Simulation summary

Crystal & Symmetry & Case & Theory & Remark & Angle of the motion from the c axis (for the defect's Al) [degrees] \\
\hline
wurtzite GaN & P63mc & Al on Ga's site next to B on Ga's site, charge +1, Cs symmetry, local vibrational mode: the 10th highest of 10 found about its light atoms, in a phonon gap & DFT (r2SCAN) & further local modes may be missing & 51 \\